Sc6MoSb2 (P-62m, no. 189)
functional: r2SCAN meta-GGA
shear modulus: 47.3 GPa
Young's modulus E: 118 GPa
Poisson's ratio: 0.24
ρ_calc: 4.93 g/cm3
K: 76.2 GPa
universal anisotropic index: 0.20